Computed values

PBEsol, for the best-conducting or the mean polarisation gives tetragonal In2Te (space group #129) (wavelength: 800, thickness: 10) a lowest plasmon energy ħω_p (highest-conductivity or averaged polarization) of 12.46 eV.

r2SCAN, for the best-conducting or the mean polarisation predicts that hexagonal CsNb3S6 (space group #189) has a lowest plasmon energy ħω_p (highest-conductivity or averaged polarization) of 0.93 eV.

r2SCAN, for the best-conducting or the mean polarisation predicts that cubic Pt3Al has a lowest plasmon energy ħω_p (highest-conductivity or averaged polarization) of 18.88 eV.

r2SCAN, for the best-conducting or the mean polarisation gives orthorhombic CsTaNbTe4 (space group #25) a lowest plasmon energy ħω_p (highest-conductivity or averaged polarization) of 12.50 eV.

PBE, for the best-conducting or the mean polarisation gives orthorhombic ScCuSi (space group #62) (wavelength: 633, thickness: 10) a lowest plasmon energy ħω_p (highest-conductivity or averaged polarization) of 15.81 eV.

r2SCAN, for the best-conducting or the mean polarisation gives orthorhombic AgAlGe (space group #46) a lowest plasmon energy ħω_p (highest-conductivity or averaged polarization) of 13.92 eV.

r2SCAN, for the best-conducting or the mean polarisation gives cubic Ca3In (space group #221) a lowest plasmon energy ħω_p (highest-conductivity or averaged polarization) of 10.07 eV.

r2SCAN, for the best-conducting or the mean polarisation gives hexagonal SrCuGe (space group #194) (remark: above a zero of ε1 at 0.94 eV that is too damped to count) a lowest plasmon energy ħω_p (highest-conductivity or averaged polarization) of 3.16 eV.

r2SCAN, for the best-conducting or the mean polarisation predicts that cubic Th3CdC (space group #221) has a lowest plasmon energy ħω_p (highest-conductivity or averaged polarization) of 9.12 eV.

r2SCAN, for the best-conducting or the mean polarisation gives cubic PtInAl (space group #216) (remark: above a zero of ε1 at 2.78 eV that is too damped to count) a lowest plasmon energy ħω_p (highest-conductivity or averaged polarization) of 14.71 eV.

r2SCAN, for the best-conducting or the mean polarisation gives trigonal SnSbTe (space group #156) a lowest plasmon energy ħω_p (highest-conductivity or averaged polarization) of 15.46 eV.

r2SCAN, for the best-conducting or the mean polarisation predicts that hexagonal V3GaC2 (space group #194) (remark: above a zero of ε1 at 1.06 eV that is too damped to count) has a lowest plasmon energy ħω_p (highest-conductivity or averaged polarization) of 13.34 eV.

PBEsol, for the best-conducting or the mean polarisation gives tetragonal Na2Hg3PbBi4 (space group #123) (wavelength: 633, thickness: 10) a lowest plasmon energy ħω_p (highest-conductivity or averaged polarization) of 10.91 eV.

r2SCAN, for the best-conducting or the mean polarisation predicts that trigonal NaZr2CO2 (space group #164) (wavelength: 633, thickness: 10) has a lowest plasmon energy ħω_p (highest-conductivity or averaged polarization) of 1.90 eV and a threshold energy for interband transitions to give ε″ = 1 (most conductive or averaged polarisation) of 2.34 eV.

r2SCAN, for the best-conducting or the mean polarisation predicts that triclinic LiInI (space group #2) (wavelength: 633, thickness: 10) has a lowest plasmon energy ħω_p (highest-conductivity or averaged polarization) of 3.78 eV.

r2SCAN+rVV10, for the best-conducting or the mean polarisation predicts that YAlC (space group Cmcm) has a lowest plasmon energy ħω_p (highest-conductivity or averaged polarization) of 15.64 eV.